Formula, Symmetry, Case, experiment, Theory, Remark, Result
Ag₂O₅SbSc, "P3, trigonal", -, -, r²SCAN+rVV10, -, largest atomic moment 0.07 μB; magnetisation 0.00 T; size of the spin polarisation at Fermi level 69 %
As₂GeSr₅, "I4/mmm, tetragonal", -, -, r²SCAN, the magnetic order is undecided, net magnetic moment 0.1 μB/atom
Al₂S₃, "R3m, rhombohedral", spin-unpolarized, "Al2S3 (P61): cohesive energy 4.59 eV per atom (heats of formation); Al2S3 (hexagonal, P63mc): density 2.37 g/cm³", r²SCAN+rVV10, -, density 2.56 g/cm³; cohesive energy 4.58 eV/atom
O₇RuSi₂, "P1̄, triclinic", -, -, r²SCAN+rVV10, -, density 3.45 g/cm³; energy above competing phases 57 meV/atom; cohesive energy 5.78 eV/atom
Ca₂O₅Y₂, "C2/m, monoclinic", -, -, r²SCAN, -, density 4.10 g/cm³; energy above competing phases 64 meV/atom; cohesive energy 6.47 eV/atom
Bi₂Te₅V, "P1̄, triclinic", -, -, r²SCAN+rVV10, -, density 7.06 g/cm³; energy above competing phases 57 meV/atom; cohesive energy 3.13 eV/atom; states at Fermi level 0.12 per eV per atom
Li2Zn4Co2Mn3TiO16, P21, -, -, r²SCAN+U, the magnetic order is undecided, largest atomic moment 2.59 μB; magnetisation 0.38 T; lead of parallel spins over the best other order 0.0 meV per magnetic atom
NbS₅W, "Pm, monoclinic", -, -, "PET-MAD, harmonic, on a structure that the potential relaxed and DFT didn't", -, "lowest optical phonon at Γ (negative if imaginary) by a learned potential 8 cm⁻¹; highest phonon at Γ without the LO shift by a learned potential 555 cm⁻¹; lowest phonon among the waves that double the cell (negative if imaginary) by a learned potential 5 cm⁻¹; most imaginary phonon (negative, or 0 if there is none) by a learned potential 0 cm⁻¹; top of the phonon spectrum by a learned potential 555 cm⁻¹; mean phonon frequency by a learned potential 256 cm⁻¹"
CoPdAs, P-62m, "double counting: fixed, bands: r2scan, kelvin: 600", -, r²SCAN+DMFT at 600 K with a fixed double counting, -, "magnetic ions' share of the states at the poorer edge of the gap by DMFT, taken as 0 if there is no gap or a wide band sets it 0.00 %"
Cu₁₀O₂₉W₈, "C2/m, monoclinic", "gap: HSE06, wavelength: 589, thickness: 500", -, "an independent-particle absorption spectrum (r²SCAN, shifted to HSE06's gap)", -, calculated height of the onset of absorption above the band gap 0.41 eV; refractive index at 589 nm 2.53; birefringence at 589 nm 0.087
La₃MoS₆, "P2₁/c, monoclinic", -, -, r²SCAN+rVV10, -, density 5.12 g/cm³; energy above competing phases 128 meV/atom; cohesive energy 5.72 eV/atom
FeInIrS₅, "P2/m, monoclinic", -, -, r²SCAN+rVV10, -, formation energy -0.6 eV/atom
CoInSn₂, "Imma, orthorhombic", -, -, r²SCAN, -, formation energy 0.1 eV/atom
MnRh₂S₄, "Fd3̄m, cubic", -, -, r²SCAN+rVV10, -, largest atomic moment 4.00 μB; magnetisation 0.00 T; lead of parallel spins over the best other order -73.9 meV per magnetic atom
NScZn, "Pmma, orthorhombic", -, -, r²SCAN, -, net magnetic moment 0.0 μB/atom
C₂In₄Ni, "Pm, monoclinic", -, -, r²SCAN, -, volume 20 Å³/atom